crystal  symmetry  case  theory  remark  result
V-doped polar orthorhombic (Pca2_1) ZrO2 with V on 12.5% of the cation sites and compensating vacancies on 3.12% of the cation sites  -  unstressed, one Zr27V4O64 special quasi-random structure, single-domain, long axis labelled 1, positive 3 along the polarization relative to the fluorite parent phase  DFT-PBEsol  not checked against measurements  elastic stiffness constant C44 62 GPa; elastic stiffness constant C55 46 GPa; elastic stiffness constant C66 75 GPa
thin TaN layer, melted and quenched, on top of an fcc-Rh(111) surface  -  surface cell of 100 Å², layer of 44 atoms/nm², ensemble average over 2 samples  LAK + Boltzmann transport  the same calculation in r2SCAN missed its lab check; a learned potential made the layer  non-specularity 1 − p of electron scattering (0 if specular) 0.859; excess resistivity × film thickness per surface, thick-film limit 4.45 μΩ cm nm
hexafluoroacetylacetone (enol) adsorbed on Si(100)-(2×1), with one OH and one H on each dimer, and every OH on the same side of the row  -  coverage 0.85 per nm², intact  RPBE-D3//r2SCAN+rVV10  not checked against measurements; at best metastable, as a reacted form is lower in r2SCAN+rVV10  ΔE_ads (negative means binding) -0.50 eV
gas-phase reaction Al(CH3CH(CH2)CH3)2I → Al(CH3CH(CH2)CH3)(CH3CHCH2)I + CH3  -  -  a collision-limit estimate on PBE0-D3(BJ) with Lindemann falloff  not checked against measurements  common logarithm of an upper bound to k in s⁻¹ at 300 °C, N2 bath gas at 100 Pa -8.9
amorphous phase of Al3O3N  -  one H2O molecule, lowest-energy site in one cell, centered 2 Å from the nearest atom of the pristine glass, shortest contact H–O 1.42 Å  rev-vdW-DF2 on r2SCAN+rVV10 geometries  not checked against measurements; a learned potential made the glass; bonds of the glass change; for the intact gas, which may also react with the glass  insertion energy (from the gas phase, negative when bound) -0.27 eV
fragmentation of adsorbed CHNH2 into NH2 and CH adspecies on Si-terminated NbSi2(10-12)  -  -  optB88-vdW//rev-vdW-DF2  not checked against measurements; the surface itself rearranges  ΔE of reaction with adsorbates at infinite separation -1.33 eV
cubic InAs  F-43m, #216  interstitial Mn atom  r2SCAN+rVV10  a lower state may be missing  number of unpaired spins in charge state +2 5; Mn local moment for q = +2 (PAW sphere) 4.21 μB
hexagonal Ru  P6_3/mmc, #194  cleavage along the (01-12) plane, cleaved between atomic layers spaced 0.53 Å apart  DFT-r2SCAN  -  rigid-body separation energy E_sep at a crack opening of 1.05 Å 3.673 J/m2; rigid-body separation energy E_sep at a crack opening of 1.4 Å 4.707 J/m2; rigid-body separation energy E_sep at a crack opening of 1.9 Å 5.714 J/m2; rigid-body separation energy E_sep at a crack opening of 2.6 Å 6.466 J/m2; rigid-body separation energy E_sep at a crack opening of 3.6 Å 6.873 J/m2; energy per unit area to pull the two halves far apart without relaxation 7.024 J/m2
N on O's site in amorphous In-Ga-Zn oxide (In:Ga:Zn = 1:1:2)  -  at an O site originally bonded to Zn at 1.96 Å, Zn at 1.97 Å, Zn at 2.12 Å, In at 2.17 Å, Fermi level at the conduction band minimum, against ½N2 and ½O2  DFT-r2SCAN  a learned potential made the glass; not checked against measurements, and a related check on crystals missed; one site in one model; the holes would rather be in the valence band  formation energy of the defect in the +1 charge state 5.85 eV
one N atom replacing one O atom in amorphous In-Ga-Zn oxide (In:Ga:Zn atomic ratio 3:2:1)  -  at an O site originally bonded to Ga at 1.88 Å, Zn at 2.15 Å, In at 2.17 Å, Ga at 2.25 Å  DFT-r2SCAN  a learned potential made the glass; not checked against measurements, and a related check on crystals missed; one site in one model  energy of the oxygen vacancy filling reaction with half a molecule of N2 (defect charge 0 unfilled and -1 filled, Fermi level at the conduction band minimum, negative if favoured) 0.35 eV; energy of the oxygen vacancy filling reaction with half a molecule of N2 (defect charge +2 unfilled and -1 filled, Fermi level at the conduction band minimum, negative if favoured) 0.18 eV
free-standing α-Ga2O3(11-20) slab (corundum, R-3c) with 6 cation layers  -  top and bottom surfaces each with 4 H2O added per 39 Å², Miller indices of the 5.0 × 5.0 × 13.4 Å cell  LDA on r2SCAN+rVV10 geometries  not checked against measurements; some molecules are loosely bound and turn easily; sensitive to the arrangement of H  vacuum-level difference ΔE_vac between the two sides (absolute value) 0.03 eV
beta-Si3N4  P6_3/m, #176  interstitial O atom, charge -1, spin 1/2, about Cs symmetry, nucleus: Si with 1 O at 1.76 Å and 4 N at 1.77 to 1.92 Å, 1.76 Å from the atom with the most spin  DD-PBE0 on HSE06 geometries  this charge is never the stable one; the isotropic part lacks core polarization  ²⁹Si a_iso 28.5 MHz; anisotropic part b of the silicon-29 hyperfine interaction (where A∥ = a + 2b) -0.52 MHz